silicon (100) surface, initially bare with p(2×2) buckled dimers, after adsorption of 6.8 × 10¹⁴ HCl molecules/cm², removal of one surface atom as SiCl3(g), 1.18 nm² cell | rev-vdW-DF2//r²SCAN+rVV10 (remark: not checked against measurements; a rebuilt layer, which a real surface needn't reach; an upper bound) | minimum removal energy over the sites sampled, any ligands coming from the surface: 3.12 eV
initially bare amorphous Al2O3, after replacing 2.7 O per nm² by 2 F each, removal of one surface atom as AlF3(g), 1.11 nm² cell | r²SCAN+rVV10 (remark: not checked against measurements; a rebuilt layer, which a real surface needn't reach; an upper bound; one patch of a glass that a learned potential made; the slab may be too thin) | minimum removal energy over the sites sampled, any ligands coming from the surface: 5.24 eV
2D MoS2 (one monolayer thick) after swapping 8.6 S atoms per square nanometre for Cl, removal of one surface atom as SCl2(g), 1.40 nm² cell | rev-vdW-DF2//r²SCAN+rVV10 (remark: not checked against measurements; a rebuilt layer, which a real surface needn't reach; an upper bound) | minimum removal energy over the sites sampled, any ligands coming from the surface: 7.35 eV
iodine-modified NiSi(010) (initially bare, 7.1 adsorbed I/nm², Pnma indexing with b as the smallest lattice constant), removal of one surface atom as SiI4(g), 1.13 nm² cell | RPBE//r²SCAN+rVV10 (remark: not checked against measurements; a rebuilt layer, which a real surface needn't reach; an upper bound; the starting surface has a lower form) | minimum removal energy over the sites sampled, any ligands coming from the surface: 1.46 eV